Simulation summary

DFT (r2SCAN) run on Fe₃CeB₂ (Cmmm, No. 65) finished: reflectance (450 nm) = 50 %, reflectance (550 nm) = 54 %, reflectance (633 nm) = 58 %, reflectance (650 nm) = 58 %
r²SCAN with spin–orbit coupling run on Cd₂O₃H₂ (P3̄m1, No. 164) finished: valence spin splitting = 0.00 meV, valence spin splitting coefficient α = 0.00 eV Å, conduction spin splitting = 0.00 meV, conduction spin splitting coefficient α = 0.00 eV Å